compound  system  functional  remark  result
amorphous HfO2 with 6.7 OH/nm²  reaction Ru(dmbd)(CO)3 → Ru(dmbd)(CO)2* + CO (Ru(dmbd)(CO)3 = tricarbonyl(2,3-dimethylbutadiene)ruthenium), simulation cell cross-section 1.19 nm²  r2SCAN+rVV10  not checked against measurements; one patch of a glass that a learned potential made  ΔE, separated reactants → separated products, annealed surface 0.27 eV
bare TiN(100)  reaction EtI → I* + C2H5* (EtI = iodoethane), 1.16 nm² cell  r2SCAN+rVV10  not checked against measurements  energy of the adsorbed products relative to the separated reactants -2.24 eV